Q: What does HSE06 give for SnCdSe2 in P3m1, trigonal (remark: doubtful: it includes the strain energy of another functional's geometry)?
A: The formation energy from the elements is -0.38 eV atom⁻¹.

Q: What does BEEF-vdW give for Y3Co7Ir2 in R-3m, rhombohedral?
A: The magnetization M is 0.57 μB per atom.

Q: What does AM05 give for Ba2CuNi3P8 in P-4m2 (-2.4% uniaxial strain along [110])?
A: The average DOS within approximately ±0.4 eV of the Fermi level is 0.322 states/eV per atom.

Task: estimate the LDA result for Hf4Zr2FeAs2 in Amm2, orthorhombic (uniaxial [010] strain of -2%).
Answer: average DOS within approximately ±0.2 eV of the Fermi level 0.936 states/eV per atom

Q: What does HSE06 give for ZrMnPd6 in P4/mmm, tetragonal (remark: doubtful: it includes the strain energy of another functional's geometry)?
A: The formation energy from the elements is -0.78 eV atom⁻¹.

Q: What does PBEsol give for Ta5W2 in C2/m (-1.5% biaxial strain in the (001) plane)?
A: The average DOS within approximately ±0.2 eV of the Fermi level is 0.894 states/eV per atom, the strain energy is 8.881 meV/atom and the ⟨σ∥⟩ (tension positive) is -5.758 GPa.

Q: What does HSE06 give for CsNiO2 in Cmcm (spins ferromagnetic)?
A: The max. atomic spin moment ms is 0.551 μB.

Task: estimate the HSE06 result for BaLaNO in R3m, rhombohedral ((0001)-plane biaxial strain: -2.4%, cell clamped out of plane).
Answer: computed bandgap energy 1.69 eV